DFT results

Formula; Space group; Case; Theory; Remark; Result
ordered Sr0.75Ca0.25S; No. 123; -; vdW-DF2; doubtful; CBM effective mass 0.44 m_e
Ru2Rh3CoAl6; I4/mmm; neutral Ru-on-Rh antisite (site 2 of 2), 24-atom cell; r2SCAN-L; -; N(E) within ~0.4 eV of EF 0.336 states/eV per atom